Compound, Space group, Case, Theory, Remark, CQ(⁴⁵Sc) [MHz]
4H-SiC, P63mc, "Sc on Si's site next to vanadium (V, which isn't a vacancy) on Si's site, 4H polytype, charge -1, spin 1/2, on the quasi-cubic site of Si and the quasi-cubic site of Si, about C1 symmetry, nucleus: Sc with 4 C at 2.10 to 2.14 Å, part of the defect, 3.09 Å from the atom with the most spin", DD-PBE0 on HSE06 geometries, not checked against measurements, -7.60
wurtzite AlN, "P63mc, no. 186", "V_N-Sc_Al, charge -2, spin 1/2, about C1 symmetry, nucleus: Sc with 3 N at 2.13 to 2.18 Å, part of the defect and with the most spin", DD-PBE0 on HSE06 geometries, "not checked against measurements; the sign means little, as η is near 1", -10.0